formula  case  functional  remark  result
gaseous AlH2(NCO)  -  PBE0-D3(BJ)  -  molecular dipole moment 2.14 D; HOMO level -8.36 eV; calculated E_gap (HOMO-LUMO) 6.60 eV; E_ZPE 70.4 kJ/mol; standard molar entropy S°_m(298 K) 294 J/(mol K); harmonic vibrational frequency of the most intense IR band 2393 cm^-1
gaseous Si(SiMe3)(NMe2)3  -  PBE0-D3(BJ)  -  molecular dipole moment 0.33 D; HOMO level -5.71 eV; calculated E_gap (HOMO-LUMO) 5.42 eV; E_ZPE 946.1 kJ/mol; standard molar entropy S°_m(298 K) 647 J/(mol K); harmonic vibrational frequency of the most intense IR band 2968 cm^-1
two-atom system of uncharged Ni and Zr in free space  lowest-lying state found, taken as positive with the positive pole at Zr  scalar-relativistic r2SCAN  -  μ(R = 0.6 Å) 3.74 D; μ(R = 0.7 Å) 3.32 D; μ(R = 0.8 Å) 3.83 D; μ(R = 0.9 Å) 3.92 D; μ(R = 1 Å) 3.71 D; μ(R = 1.1 Å) 3.50 D
gaseous Ga2(C4H11N2)2(Me)4 (C4H11N2 has SMILES CC(C)(C)N[NH-])  from the crystal with space group Pca21, 4 formula units per primitive cell, an ordered model of a disordered crystal  rev-vdW-DF2  -  electric dipole moment 0.13 D; mean Ga–C bond distance 1.976 Å; mean Ga–N bond distance 2.046 Å
two-atom system of uncharged Mn and Rb in free space  lowest-lying state found, taken as positive with the positive pole at Rb  scalar-relativistic r2SCAN  -  μ(R = 1.2 Å) -0.53 D; μ(R = 1.3 Å) -0.26 D; μ(R = 1.4 Å) 0.05 D; μ(R = 1.5 Å) 0.94 D; μ(R = 1.6 Å) 1.89 D; μ(R = 1.8 Å) 5.33 D
gaseous SnHEt  name: ethylhydridotin  ωB97M-V without VV10//ωB97X-D3(BJ)  -  electric dipole moment 0.59 D
an isolated pair of neutral Cd and Bi atoms  lowest electronic state found, positive if the Bi end is positive  scalar-relativistic r2SCAN  -  μ(R = 0.4 Å) 0.99 D; μ(R = 0.45 Å) 3.52 D; μ(R = 0.5 Å) 3.09 D; μ(R = 0.6 Å) 1.97 D; μ(R = 0.7 Å) 0.73 D; μ(R = 0.8 Å) -0.02 D
two-atom system of uncharged N and Zn in free space  lowest-lying state found, taken as positive with the positive pole at Zn  scalar-relativistic r2SCAN  -  μ(R = 0.9 Å) 1.14 D; μ(R = 1 Å) 1.75 D; μ(R = 1.1 Å) 1.44 D; μ(R = 1.2 Å) 2.21 D; μ(R = 1.3 Å) 2.81 D; μ(R = 1.4 Å) 3.24 D
two-atom system of uncharged He and W in free space  lowest-lying state found, taken as positive with the positive pole at W  scalar-relativistic r2SCAN  -  μ(R = 0.1 Å) 0.23 D; μ(R = 0.125 Å) 0.27 D; μ(R = 0.15 Å) 0.29 D; μ(R = 0.2 Å) 0.36 D; μ(R = 0.25 Å) 0.47 D; μ(R = 0.3 Å) 0.60 D
gaseous NbBr2  name: niobium dibromide  ωB97M-V without VV10//ωB97X-D3(BJ)  -  electric dipole moment 0.61 D
an isolated pair of neutral Ti and Mo atoms  lowest electronic state found, positive if the Mo end is positive  scalar-relativistic r2SCAN  -  μ(R = 0.6 Å) -5.01 D; μ(R = 0.7 Å) -3.29 D; μ(R = 0.8 Å) -1.57 D; μ(R = 0.9 Å) 0.45 D; μ(R = 1 Å) 1.03 D; μ(R = 1.1 Å) 0.72 D
gaseous Mo(O)Et  name: ethyloxomolybdenum  ωB97M-V without VV10//ωB97X-D3(BJ)  -  electric dipole moment 3.98 D
gaseous HfCl(OEt)  name: chloro(ethoxo)hafnium  ωB97M-V without VV10//ωB97X-D3(BJ)  the spin-orbit correction may lower a closed shell slightly too much  electric dipole moment 3.30 D
gaseous TeCl(OiPr)  -  PBE0-D3(BJ)  -  molecular dipole moment 2.24 D; HOMO level -6.27 eV; calculated E_gap (HOMO-LUMO) 4.12 eV; E_ZPE 260.0 kJ/mol; standard molar entropy S°_m(298 K) 393 J/(mol K); harmonic vibrational frequency of the most intense IR band 1137 cm^-1
gaseous C2F6  name: hexafluoroethane  ωB97M-V without VV10//ωB97X-D3(BJ)  -  electric dipole moment 0.00 D; average static electronic dipole polarizability 4.87 Å³
gaseous V(SH)3  name: tris(sulfanyl)vanadium  ωB97M-V without VV10//ωB97X-D3(BJ)  -  electric dipole moment 1.38 D
gaseous InF2(NH2)  name: amidodifluoroindium  ωB97M-V without VV10//ωB97X-D3(BJ)  -  electric dipole moment 3.74 D
gaseous Pb(OH)2  -  PBE0-D3(BJ)  -  molecular dipole moment 3.48 D; HOMO level -7.71 eV; calculated E_gap (HOMO-LUMO) 5.63 eV; E_ZPE 67.2 kJ/mol; standard molar entropy S°_m(298 K) 308 J/(mol K); harmonic vibrational frequency of the most intense IR band 522 cm^-1
gaseous AsO2Cl  name: chlorodioxoarsenic  ωB97M-V without VV10//ωB97X-D3(BJ)  -  electric dipole moment 1.98 D
gaseous YCl3(SMe2)  name: trichloro(dimethyl sulfide)yttrium  ωB97M-V without VV10//ωB97X-D3(BJ)  -  electric dipole moment 4.86 D
gaseous ReMe(CO)5  -  PBE0-D3(BJ)  -  molecular dipole moment 0.09 D; HOMO level -7.58 eV; calculated E_gap (HOMO-LUMO) 5.80 eV; E_ZPE 207.2 kJ/mol; standard molar entropy S°_m(298 K) 486 J/(mol K); harmonic vibrational frequency of the most intense IR band 2112 cm^-1
gaseous Me2CO  name: acetone  ωB97M-V without VV10//ωB97X-D3(BJ)  -  electric dipole moment 3.06 D; average static electronic dipole polarizability 6.26 Å³
gaseous AlMe2(NH3)  name: amminedimethylaluminium  ωB97M-V without VV10//ωB97X-D3(BJ)  -  electric dipole moment 4.76 D
two-atom system of uncharged N and Sn in free space  lowest-lying state found, taken as positive with the positive pole at Sn  scalar-relativistic r2SCAN  -  μ(R = 1.6 Å) 2.87 D; μ(R = 1.8 Å) 3.46 D
an isolated pair of neutral Sn and Tl atoms  lowest electronic state found, positive if the Tl end is positive  scalar-relativistic r2SCAN  -  μ(R = 1.5 Å) 0.43 D; μ(R = 1.6 Å) 0.56 D; μ(R = 1.8 Å) 0.75 D; μ(R = 2 Å) 0.92 D; μ(R = 2.2 Å) 0.46 D; μ(R = 2.4 Å) 0.80 D
two-atom system of uncharged Li and Zr in free space  lowest-lying state found, taken as positive with the positive pole at Zr  scalar-relativistic r2SCAN  -  μ(R = 2.4 Å) -1.89 D
gaseous TiCpF  name: (cyclopentadienyl)fluorotitanium  ωB97M-V without VV10//ωB97X-D3(BJ)  -  electric dipole moment 2.62 D
gaseous Rh(O)H2  name: dihydridooxorhodium  ωB97M-V without VV10//ωB97X-D3(BJ)  -  electric dipole moment 2.95 D
two-atom system of uncharged Be and Ge in free space  lowest-lying state found, taken as positive with the positive pole at Ge  scalar-relativistic r2SCAN  -  μ(R = 0.8 Å) -0.44 D; μ(R = 0.9 Å) -0.45 D; μ(R = 1 Å) -0.47 D; μ(R = 1.1 Å) 0.23 D; μ(R = 1.2 Å) -0.27 D; μ(R = 1.3 Å) -0.80 D
gaseous Al(EtCp)Cl2  -  PBE0-D3(BJ)  -  μ 4.23 D; HOMO energy -7.23 eV; calculated ΔE_HOMO-LUMO 6.43 eV; ZPVE 378.9 kJ/mol; S° at 298 K 441 J/(mol K)
two-atom system of uncharged Zn and Br in free space  lowest-lying state found, taken as positive with the positive pole at Br  scalar-relativistic r2SCAN  -  μ(R = 1.2 Å) 0.99 D; μ(R = 1.3 Å) 0.81 D; μ(R = 1.4 Å) 0.62 D; μ(R = 1.5 Å) 0.42 D; μ(R = 1.6 Å) 0.18 D; μ(R = 1.8 Å) -0.42 D
gaseous WCp2H2  name: bis(cyclopentadienyl)dihydridotungsten  ωB97M-V without VV10//ωB97X-D3(BJ)  -  electric dipole moment 1.54 D